{"compound": "Ca5Ga6Te2", "space_group": "R-3m", "method": "r2SCAN meta-GGA", "magnetic moment [μB/atom]": 0.00}
{"compound": "MgPt", "space_group": "Pm-3m", "method": "r2SCAN meta-GGA", "magnetic moment [μB/atom]": 0.00}
{"compound": "Sr2LuBiO6", "space_group": "P21/c", "method": "r2SCAN meta-GGA", "magnetic moment [μB/atom]": 0.00}
{"compound": "rhombohedral Cu₃STe₃V", "space_group": "R3m", "method": "r2SCAN meta-GGA", "magnetic moment [μB/atom]": 0.00}
{"compound": "CuGaGe2P4", "space_group": "I-4", "method": "r²SCAN+rVV10", "magnetic moment [μB/atom]": 0.00}
{"compound": "tetragonal AuKNa₄", "space_group": "P4/mmm", "method": "r2SCAN meta-GGA", "magnetic moment [μB/atom]": 0.00}
{"compound": "ilmenite-type LiNbO3", "space_group": "R-3", "method": "r2SCAN meta-GGA", "magnetic moment [μB/atom]": 0.00}
{"compound": "LuBeF5", "space_group": "Pnma", "method": "r2SCAN meta-GGA", "magnetic moment [μB/atom]": 0.00}
{"compound": "rhombohedral AuF₂K", "space_group": "R-3m", "method": "r2SCAN meta-GGA", "magnetic moment [μB/atom]": 0.00}
{"compound": "tetragonal CoGeHLa", "space_group": "P4/nmm", "method": "r2SCAN meta-GGA", "magnetic moment [μB/atom]": 0.00}
{"compound": "tetragonal La₂Sn", "space_group": "I4/mcm", "method": "r²SCAN+rVV10", "magnetic moment [μB/atom]": 0.00}
{"compound": "CoAsS", "space_group": "Pmn21", "method": "r2SCAN meta-GGA", "magnetic moment [μB/atom]": 0.00}